With DFT (r2SCAN), we obtain for ScVC2 [P63/mmc, no. 194] an absorptive part of the interband relative permittivity at 3 eV of 9.1 and an absorptive part of the interband relative permittivity at 5 eV of 8.1.

With DFT (r2SCAN), we obtain for Pd2BiSb [P-6m2, no. 187] a bulk modulus B0 of 107 GPa.

Calculations on BaCu2CrS4 [I222, no. 23] with r2SCAN shifted to the HSE06 gap yield a zero-frequency electronic refractive index of 2.78, an ε∞ of 7.74, a refractive index at 589 nm of 2.85, an optical anisotropy Δn in the long-wavelength limit of 0.175, a birefringence at 589 nm of 1.139 and a threshold energy for direct absorption of 1 per micrometer of 1.31 eV.

With hybrid DFT (HSE06), we obtain for CsTlCl2 [R-3m, no. 166] a calculated direct gap Eg^dir of 4.70 eV, a calculated SOC-corrected band gap of 4.24 eV and a calculated Eg^dir (with SOC) of 4.51 eV.

With DFT (r2SCAN), we obtain for UAsP [P4/nmm] a N(EF) of 0.38 per eV per atom.

With DFT (r2SCAN), we obtain for Sc5Co4In [P4/mmm] an optical absorption per unit volume of a small spherical particle in water between 400 and 700 nm of 12 μm²/μm³ and an optical absorption per unit volume of a small spherical particle in water between 700 and 1350 nm of 6.9 μm²/μm³.

Calculations on Rb2CoBr2F2 [C2/m] with r2SCAN+U+rVV10 yield an electron DOS mass mde of 15 m_e, an effective DOS Nc (T = 300 K) of 1.5e+21 cm⁻³, a separation between the lowest conduction band and the next one of the same spin of 0.42 eV, an E_CBM(opposite spin) − E_CBM of 1.10 eV, a hole effective mass of 7.5 m_e and a hole density-of-states effective mass of 6.7 m_e.

With DFT (r2SCAN), we obtain for HfTiNi4Al2 [P-6m2] a nearest-neighbour Ni–Al distance of 2.40 Å, a nearest-neighbour Ti–Ni distance of 2.56 Å and a nearest-neighbour Hf–Ni distance of 2.66 Å.

Calculations on Ti6NbGa5 [Immm, no. 71] with DFT (r2SCAN) yield a mean atomic volume of 16 Å3/atom.

Calculations on FrGdZnS3 [Cmcm] with r2SCAN+rVV10 yield a splitting between the top valence band and the next same-spin band of 0.00 eV.

Calculations on NaPtO(SO4) [C2/c] with hybrid DFT (HSE06) yield a calculated direct gap Eg^dir of 1.49 eV.

With DFT (r2SCAN), we obtain for FrClF4 [Immm, no. 71] an energy above hull (E_hull) of 0.0 meV per atom, a density of 4.66 g/cm^3 and a formation energy per atom including spin-orbit coupling of -1.528 eV atom⁻¹.

With DFT (r2SCAN), we obtain for LiCaOCl [P63mc] an in-plane (ab) electron effective mass of 0.50 m_e and an electron effective mass along the c axis of 0.44 m_e.

Calculations on ZrNiAs2 [P4/nmm, no. 129] with hybrid DFT (HSE06) yield a calculated bandgap of 0.0 eV.

With DFT (r2SCAN), we obtain for Au7Zn3 [C2/m] a nearest-neighbour Au–Zn distance of 2.67 Å.

With hybrid DFT (HSE06), we obtain for GaSn4Sb5 [R3m, no. 160] a calculated direct gap Eg^dir of 0.87 eV, a calculated SOC-corrected band gap of 0.33 eV and a calculated Eg^dir (with SOC) of 0.72 eV.